Computed values

formula  symmetry  system  theory  result  lab value
orthorhombic Pt3Ir3Rh2  C222, #21  -  r2SCAN+SOC  density of states within about 0.2 eV of the Fermi energy 1.197 states/eV per atom  -
wurtzite indium nitride  -  +1.5% shear deformation between [11-20] and [1-100]  WC  theoretical band-gap energy 0.00 eV  unstrained InN (P63mc): band gap = 0.68 eV (300 K, direct)
monoclinic C2N2O6S2  C2/c, #15  4.5 GPa  HSE06+D3(BJ)  volume per atom 10.9 Å³ per atom  -
hexagonal Pd2NiLa3Mg3  P-62m, #189  under biaxial strain of +2% in the (10-10) plane  MACE-MPA-0 (machine-learned potential)  volume per atom 24.6 Å³ per atom  -